Computed values

compound; space group; experiment; theory; E_form [eV per atom]
half-Heusler TiPdSn; F-43m; -; DFT-HSE06; -0.68
tetragonal Pt3YGe; P4mm, No. 99; -; DFT-r2SCAN; -0.98
trigonal Al3Mn4Ti2; P-3m1, No. 164; -; DFT-r2SCAN; -0.31
magnesium aluminum oxide spinel; -; formation enthalpy -548.76 kcal/mol (298 K); DFT-r2SCAN; -3.25
EuAgF4; I41/amd; -; DFT-r2SCAN; -3.06
Zn2AlO2N; Cmc21; -; DFT-r2SCAN; -1.69
trigonal Ga2MoTi3; P-3m1, No. 164; -; DFT-r2SCAN; -0.51
V2Ho2O7 pyrochlore; -; -; r2SCAN+U+rVV10; -3.26
tetragonal MnTiSb; P4/nmm, No. 129; -; DFT-r2SCAN; -0.40
orthorhombic GaHfGe; Cmcm, No. 63; -; DFT-r2SCAN; -0.49
triclinic SrCaCuP2O8; P-1, No. 2; -; r2SCAN+U; -2.75
rhombohedral Sr2CaP2O8; R-3m, No. 166; -; DFT-r2SCAN; -3.14